Simulation summary

With r²SCAN+rVV10, we obtain for LiPbSb (space group P4/nmm) a nearest neighbours (Li–Sb) of 2.88 Å and a nearest neighbours (Pb–Sb) of 3.03 Å.

Calculations on NiAu2Sn4 (space group C2/m) with r2SCAN meta-GGA (remark: metallic, and in good metals electrons carry most of the heat) yield a bulk over shear modulus of 2.53, a longitudinal sound speed of 3.57 km/s, a transverse sound speed of 1.82 km/s, a mean sound speed of 2.04 km/s, a Debye temperature of 217 K and a minimum lattice thermal conductivity of 0.51 W/(m K).

With r2SCAN meta-GGA, we obtain for Zr3SnN2 (space group P63/mmc) a plasma frequency of 3.60 eV, a rms Fermi velocity of 5.22 ×10⁵ m/s, a resistivity times mean free path of 20.6 ×10⁻¹⁶ Ω m², a lowest plasma frequency of 3.24 eV, a highest plasma frequency of 3.77 eV and a resistivity times mean free path along best axis of 19.1 ×10⁻¹⁶ Ω m².

Calculations on Co3Ni12Ga (space group P4/mmm) with r2SCAN meta-GGA yield a magnetisation of 0.93 T and a spin polarisation at Fermi level of -65 %.

Calculations on PuVO5 (space group C2/c) with r²SCAN+U yield a magnetisation of 0.31 T.

Calculations on C8H5NO5 (space group P21/c) with r²SCAN+rVV10 yield a volume of 9.6 Å³/atom.

With r²SCAN+U, we obtain for NaUI6 (space group C2) a shear modulus of 3.6 GPa, a Young's modulus of 9.2 GPa, a Poisson ratio of 0.28, a density of 4.67 g/cm³, a hydrostatic bulk modulus of 6.6 GPa and a universal anisotropy index of 0.50.

With r2SCAN meta-GGA, we obtain for V4InC2P (space group P-6m2) an interband ε2 (3 eV) of 15 and an interband ε2 (5 eV) of 13.